First-principles data

Compound & Symmetry & Case & Functional & RPA-corrected sodium vacancy formation energy [eV] \\
\hline
Na2ZnNiO4 & P2/c & neutral Na vacancy & r2SCAN+U with the RPA's correction & 3.81 \\